Task: estimate the HSE06 with spin–orbit coupling result for free carriers (electrons) in ordered MgSe0.5S0.5 [R-3m].
Answer: thermopower at 600 K for a doping level of 1e+18 cm⁻³ -532 uV/K, thermopower at 600 K for a doping level of 1e+19 cm⁻³ -335 uV/K, thermopower at 600 K for a doping level of 1e+20 cm⁻³ -154 uV/K and thermopower at 600 K for a doping level of 1e+21 cm⁻³ -43 uV/K